Task: estimate the EV93 result for alpha-MnMoO4-type CrVO4 in C2/m.
Answer: magnetic moment 0.5 μB/atom